Calculated properties

monoclinic Ga2O3 (β phase, C2/m) with a substitutional Pb density of 6.3×10²⁰/cm³ (1.67% of the Ga lattice sites), r2SCAN cell dimensions of the dopant-free crystal, periodic neutral dopants on 6-coordinate sites with O ligands, local point group m, spin-orbit effects excluded / LAK on r2SCAN geometries (remark: not checked against measurements; another form is close in energy, and other methods may prefer it) / calculated mean energy of the minority-spin Pb s level in the gap (above the valence band edge) 2.98 eV / calculated bottom of the minority-spin Pb s level in the gap (above the valence band edge) 2.76 eV / calculated top of the minority-spin Pb s level in the gap (above the valence band edge) 3.03 eV / filling of the minority-spin Pb s level in the gap 0.0 % / share on Pb of the minority-spin Pb s level in the gap 36 %
amorphous In-Ga-Zn oxide (In:Ga:Zn = 2:3:1), O atom (of those within 4 Å) whose 1s level changes most at an O vacancy (charge +2) / LAK with a full core hole on r2SCAN geometries (remark: such values missed their lab check; a learned potential made the glass; some sites include a lasting rearrangement of the glass) / site-averaged O K-edge XANES onset energy (36 sites, 0.25 Mb cross-section criterion, 1 eV broadening, energy scale aligned with the measured ZnO peak) 531.92 eV / lowest O K-edge XAS onset energy among 36 sites (at a cross section of 0.25 Mb, broadened by 1 eV, aligned to the experimental ZnO peak) 530.18 eV / O K-edge onset (σ = 0.25 Mb, 1 eV broadening, calibrated to expt. ZnO peak, max. of 36 sites) 532.88 eV / 1σ spread in the O K-edge onset energy across 36 sites 0.56 eV / mean E_onset at the O K edge (8 sites bonded to 2 In + 1 Ga, threshold 0.25 Mb, broadening 1 eV, calibrated to expt. ZnO peak) 531.59 eV / O K-edge onset for O bonded to 2 In + 1 Ga + 1 Zn (σ = 0.25 Mb, 1 eV broadening, calibrated to expt. ZnO peak, avg. of 5 sites) 531.78 eV
PtAl2 (Fm-3m), F trapped at a vacancy of Pt / r2SCAN+rVV10 on rescaled r2SCAN geometries (remark: not checked against measurements; the lowest interstitial has a host atom off its site, which may take a high barrier to reach; in the undisturbed crystal it would dissolve less, bind to vacancies more strongly and perhaps move faster) / log10 of the vacancy concentration per host atom required to trap 50% of the F at 100 °C -24.1 / log10 of the vacancy concentration per host atom required to trap 50% of the F at 400 °C -13.5 / log10 of the vacancy concentration per host atom required to trap 50% of the F at 800 °C -8.5
W diffusion in bulk Ru / r²SCAN (remark: this method missed its lab check) / energy barrier for migration of the pair formed by W on a Ru site and a Ru vacancy 2.46 eV
adsorbate-free monoclinic HfO2(-111), recoil ejection of Hf from the surface, kick 25° from the outward normal at a random open azimuth to the Hf atom, which has 6 Hf-O bonds to the surface and lies 0.91 Å below the highest atom, 1.31 nm² cell at 0 K, one trajectory after a recoil of 28.91 eV, the departing fragment being the kicked atoms with any ligands that hung on them, less any that have broken away / r2SCAN molecular dynamics (remark: may be off, as the trajectory didn't conserve energy well) / greatest force pulling the departing fragment back 9.63 eV/Å / upward displacement of the departing fragment at the peak retarding force 2.91 Å
TiSi2 (Fddd), C54-type, b < a < c setting, uniaxial deformation normal to the (010) plane, zero transverse strain / RPBE / true tensile stress at 1.2% strain 3.47 GPa / true tensile stress at 3% strain 8.09 GPa / true tensile stress at 6% strain 14.4 GPa / true tensile stress at 9% strain 19.2 GPa / true tensile stress at 12% strain 22.8 GPa / true tensile stress at 15% strain 25.1 GPa
α-quartz SiO2, (O_{i}–Sn_{Si}) defect complex, most favourable atomic arrangement for each defect charge / HSE (remark: the supercell may bias an open shell's anisotropy; not checked against measurements) / defect level E(+2/+1) − E_v, hydrostatic strain with ΔV/V₀ = -1.5% 0.625 eV / defect level E(+2/+1) − E_v, hydrostatic strain with ΔV/V₀ = +1.5% 0.608 eV / ε(+2/+1) − E_VBM at -2% biaxial (001) strain 0.687 eV / ε(+2/+1) − E_VBM at +2% biaxial (001) strain 0.586 eV / CTL (+2/+1) from the valence band edge at -1% strain, [100] uniaxial loading, most favourable orientation 0.604 eV / CTL (+2/+1) from the valence band edge at +1% strain, [100] uniaxial loading, most favourable orientation 0.594 eV
Pd_Ta substitutional defect in amorphous Ta50N32O18, averaged over sites / RPBE on r2SCAN geometries (remark: not checked against measurements; a learned potential made the glass) / E_f of the substitutional defect relative to bulk Pd and bulk Ta 0.82 eV
gaseous ZrCl3(OEt), name: trichloro(ethoxo)zirconium / binary-encounter-Bethe (BEB) theory on G0W0 levels//ωB97X-D3(BJ) (remark: not checked against measurements) / total electron ionization cross section at 12 eV 0.126 Å² / total electron ionization cross section at 15 eV 2.70 Å² / total electron ionization cross section at 20 eV 7.80 Å² / total electron ionization cross section at 30 eV 14.7 Å² / total electron ionization cross section at 50 eV 20.4 Å² / total electron ionization cross section at 70 eV 21.5 Å²
Ta2C (P-3m1), zirconium impurity atoms dissolved, element-rich limits at μ_i = μ_i(pure element) or where a vacancy formation energy reaches zero, other compounds neglected / r²SCAN (remark: this method missed its lab check) / equilibrium E_a for Ta-vacancy-assisted diffusion from the ground-state site, Ta-rich 8.72 eV / activation energy for Ta-vacancy-mediated diffusion at equilibrium under C-rich conditions, referenced to the most stable site 7.63 eV
the transition state of the gas-phase oxidative addition Ir(acac)(CO)2 + PH3 → IrH(acac)(PH2)(CO)2, singlet path; acac: acetylacetonate / ωB97X-D3(BJ) / imaginary-mode wavenumber (magnitude) 250 cm-1 / net Hirshfeld charge on the first reactant moiety -0.01 e
Si(100)-(2×1) with every dimer capped by one NH2 and one H, the NH2 groups aligned on one side of the row, O atom (in CO2; bonded to C) of reacted CO2 (inserted into a surface Si-Si bond), areal coverage of 0.85 per square nanometer / HSE06 ΔSCF on r2SCAN+rVV10 geometries (remark: not checked against measurements; other products may be lower; less sure, as electrons probably drifted into a level that the hole pulls down) / O 1s core-level shift (CLS) from the line of O bound to C in gas-phase CO2 -6.14 eV
oxidative reaction of the HO2⁻ ion with the Ge–Ge linkage of GeH2(GeH3)–GeH3 (a molecular model of germanium) in aqueous medium, 4 additional explicit water molecules, 1 M etchant, single-step oxidation / ωB97M-V/SMD//B3LYP-D4 (remark: this method missed its lab check; the change with temperature is unreliable; probably too high, as this functional overestimates saddles with a long O-O bond; ωB97M-V's barriers for Ge and SiGe are far above those from measured etch rates) / activation free energy at 80 °C (largest rise from the reactants or any earlier minimum) 132.2 kJ mol⁻¹ / base-10 logarithm of the per-bond Eyring rate in s⁻¹ at 80 °C and an etchant concentration of 1 mol L⁻¹ -6.7
As at the coincidence boundary between Mo (001) and TiN (001), one solute per 0.79 nm² of interface, lattice-matched at 8:9 surface cells with a 45° twist, mismatch strain of -0.7% and -0.7% taken up by TiN / RPBE (remark: the same calculation in r2SCAN missed its lab check; an idealized interface, with no sites tried inside the TiN) / solute-induced change in the work of separation per solute atom in the Rice-Wang model, solute on the TiN side after fracture (negative = embrittling) 1.70 eV
amorphous Ga-Zn oxide (Ga:Zn = 2:1), O atom (bonded to 2 Ga and 1 Zn; 2.89 Å from the defect) at an O vacancy holding one H (charge +1; as H on metal; the missing O was bonded to 2 Ga and 2 Zn; nearest metals Ga at 2.2 Å, Zn at 2.4 Å, Ga at 2.4 Å, Zn at 2.6 Å and Ga at 3.5 Å) / r²SCAN (remark: such values missed their lab check; a learned potential made the glass) / ¹⁷O quadrupolar coupling constant C_Q 4.21 MHz / asymmetry parameter η of the electric field gradient tensor 0.71
CHNH2* dissociation to CNH2* and H* on Mo/Si-terminated t-MoSi2(110) / harmonic transition-state theory on optB88-vdW//rev-vdW-DF2 (remark: the same calculation in rev-vdW-DF2 missed its lab check on barriers) / log10(k_f/s⁻¹) at 200 °C 9.0 / log10(k_f/s⁻¹) at 300 °C 9.7 / log10(k_f/s⁻¹) at 400 °C 10.2 / log10 of the reverse reaction rate per site in s⁻¹ at unit coverages and 300 °C 5.8
reaction MoCp2Cl2* → MoCpCl2* + (Cp)* on Mo(110) precovered with 9.1 CO per nm², 1.75 nm² surface supercell / harmonic transition-state theory on rev-vdW-DF2 (remark: this method missed its lab check on clean surfaces' barriers; the barrier may be far too high, as the path may not begin at the reactant's lowest pose; any barrier to entering the layer is left out; no saddle, and the path may rise further; may be too fast, as any rise to the separated fragments isn't counted) / log10 of the probability of reaction per impinging gas molecule at 300 °C, provided the layer does not block it 0.0
bare W(110) surface, surface W atom (bonded to 10 W, and to 2 Cl of the adsorbate; 0.1 Å above the adsorbate-free surface's top heavy atom) beside reacted SnCl4 (split into Sn (on W) and 4 × Cl (on W)), areal coverage of 0.88 per square nanometer / PBEsol ΔSCF on r2SCAN+rVV10 geometries (remark: its lab check passed, but had no case like this; other products may be lower) / W 4f7/2 core-level binding energy relative to E_F (calibrated against one experimental peak) 31.46 eV / W 4f7/2 BE shift from the substrate signal 0.07 eV
As vacancy near the interface of pseudomorphic In0.5Ga0.5P on GaAs(001), 4.9 Å into the GaAs from interface 1, site bonded to 4 Ga / TASK (remark: one site in one model; the defect moves or rebonds away from this site; not converged with the cell's size; the same calculation in HSE06 missed its lab check) / -1/-3 trap level above the GaAs valence band edge 0.79 eV
non-crystalline Si4O5N2, one Xe atom, at one cell's bottleneck, in a ring of 8 Si, 1 N and 7 O atoms, centred 1.84 Å from the nearest atom of the undisturbed glass, closest contact Xe to O 2.61 Å / r2SCAN+rVV10 (remark: not checked against measurements; a learned potential made the glass) / overall permeation barrier along the optimal minimum-energy path (MEP) through the glass, referenced to the isolated gas species 4.99 eV / diffusion activation energy E_D (maximum along the most favourable pathway through the glass, measured from the most stable site) 4.73 eV / ΔE_ZPE for the barrier to permeation 0.02 eV
amorphous Ga2O3, O atom (bonded to 3 Ga; to 2 Ga without the defect; 2.38 Å from the defect) at interstitial H (charge -1; as H on metal; nearest metals Ga at 1.5 Å, Ga at 2.2 Å, Ga at 2.7 Å, Ga at 2.8 Å and Ga at 2.9 Å) / HSE06 on r2SCAN geometries (remark: such values missed their lab check; a learned potential made the glass; usually not the lowest form at this charge) / ¹⁷O quadrupolar coupling constant C_Q 3.60 MHz
reaction Ni(tmeda)Cl2(g) + 10/3 SiH2I2(g) → NiSi(s) + tmeda(g) + 5/3 SiI4(g) + 2/3 SiHCl3(g) + 3 H2(g), tmeda: tetramethylethylenediamine / rev-vdW-DF2 (remark: this method missed its lab check, putting depositions too far uphill) / electronic contribution to the reaction energy -2.17 eV / Δ_rG at 200 °C, p_i = 1 bar for every gas -3.30 eV / Δ_rG at 300 °C, p_i = 1 bar for every gas -3.50 eV / Δ_rG at 400 °C, p_i = 1 bar for every gas -3.71 eV
oxygen vacancy with incorporated hydrogen near the interface of amorphous SiO2 on amorphous InGaZnO4, model 2, in the amorphous InGaZnO4, 6.6 Å away from interface 1 / HISS (remark: one site in one model; one charge is only metastable; the passivant doesn't stay bonded at the defect; the defect moves or rebonds away from this site; an unsure charge correction; its depth differs with its charge; the same calculation in HSE06 missed its lab check) / E_t − E_v (+3/+2), a-InGaZnO4 5.87 eV
unsupported 6-cation-layer Hf0.5Zr0.5O2 (001) slab cleaved from the monoclinic P21/c phase, alternate Hf and Zr planes, 2×1 cell, no passivation, 2 Ga for Hf and 1 V_O per 53 Å² of cell area, dopants in the innermost layers / one-shot HSE06 on r2SCAN+rVV10 orbitals and geometries (remark: not checked against measurements; the doped film is only metastable; the k-mesh can miss a band edge) / ionisation energy at the face with the higher vacuum level before doping 8.37 eV / ionization potential, face with the lower vacuum level before doping 8.12 eV / electron affinity at the face with the higher vacuum level before doping 3.35 eV / electron affinity at the face with the lower pre-doping vacuum level 3.11 eV / calculated E_g (counting any surface states) 5.01 eV
B4 ZnO, Mn_{Zn} center, neutral charge state, spin moment 5 μ_B, defect density 1×10²⁰ cm⁻³ / HSE06 (partly with r2SCAN force constants) + T-matrix and Boltzmann transport (remark: the same calculation in r2SCAN missed its lab check; leaves out scattering by the defect's spin or reorientation) / lattice thermal conductivity perpendicular to the c axis at 300 K 52.1 W m-1 K-1 / κ_ph(300 K) along c 53.6 W m-1 K-1
zinc-blende GeSi (F-43m), Co_{Ge} center, ordered structure, neutral charge state, 2S = 1, defect density 1×10²⁰ cm⁻³, 300 K, relaxation-time approximation / HSE06 (partly with r2SCAN force constants) + T-matrix and Boltzmann transport (remark: the same calculation in r2SCAN missed its lab check; leaves out scattering by the defect's spin or reorientation; rough, as its electronic state depends on the k-points; the real, disordered material conducts heat much less well) / phonon frequency at 50% thermal conductivity accumulation 2.7 THz / phonon mean free path at 50% cumulative thermal conductivity 81 nm
clean hexagonal 4H-SiC(11-20), N atom (bonded to 2 H and C, and to Si of the surface) of intact adsorbed aniline, areal coverage of 0.93 per square nanometer / r2SCAN on r2SCAN+rVV10 geometries / ground-state q_Bader(N) -1.35 e / Q_Bader of N (final state, incl. core-hole charge) -1.33 e / core-hole-induced increase in the adsorbate's Bader electron count (overestimates CT) 0.37
single zinc atom on the (100) face of gold / GGA-PBEsol (remark: the same calculation in r2SCAN+rVV10 missed its lab check on metal adatoms) / E_ad, free-atom reference (negative for exothermic adsorption) -1.981 eV
elementary step Al(CH3)2Cl* → Al(CH3)Cl* + CH3* on the Al/Rh termination of RhAl(110) in the presence of 15.8 preadsorbed Rh atoms/nm², 1.01 nm² surface supercell / RPBE//rev-vdW-DF2 (remark: an adsorbed state may be short-lived; it may split as it lands; no saddle, as the path falls straight to the products; the top lies below the separated reactants or products) / activation energy along the proposed path, from the adsorbed reactant -0.11 eV
hydroxylated (0001) surface of α-Al2O3 at a bridging OH coverage of 15.3 nm⁻², band of the skeletal bend at C bonded to three C and Ru (mixed with the C-C stretch of CH2 bonded to two C; rock of CH3 bonded to C; the higher in wavenumber of 2 such; one mode per cell) at the reacting site after the step O-H* + Ru(EtCp)2 → O-Ru(EtCp)* + EtCpH, 1.4 nm² supercell / GGA-PBEsol (remark: such values missed their lab check in r2SCAN+rVV10; the product may have lower forms) / ν̃_harm 614 cm-1
Nb2N (P-31m), Sc migration by the vacancy mechanism, on Nb's site, paired with a vacancy of Nb / RPBE on r2SCAN geometries (remark: not checked against measurements; activation energies built on it missed their lab check) / in-plane migration barrier, (001) plane 3.01 eV / upper bound on the migration barrier for three-dimensional diffusion 3.55 eV / peak energy of the highest impurity–vacancy exchange step, measured from the most strongly bound impurity–vacancy pair 2.20 eV
amorphous InGaZnO4 (a-InGaZnO4), O atom (bonded to 1 In, 1 Ga and 1 Zn; 3.40 Å from the defect) at an O vacancy with one H 3.5 Å away (charge -1; as H on metal; the missing O was bonded to 3 In and 1 Zn; the metals nearest to the vacant site are Zn at 1.5 Å, Zn at 1.7 Å, Zn at 1.8 Å, Zn at 2.4 Å and Zn at 3.2 Å) / r²SCAN (remark: not checked against measurements; a learned potential made the glass; metals trap two of the electrons, and in HSE06 such forms are almost never as stable as charge +1; includes a lasting rearrangement of the glass; without the cell's charged background, about 0.2 eV higher per unit of positive charge; with the core hole its sign may differ) / O 1s binding energy shift in the initial-state approximation, relative to the O mean in the pristine film -0.28 eV / initial-state contribution to the O 1s binding energy shift, referenced to the same atom with no defect present -0.06 eV